Simulation summary

ZrHf₂Ba₂O₈ (C2/m, monoclinic) by OFR2 => formation energy -3.44 eV/atom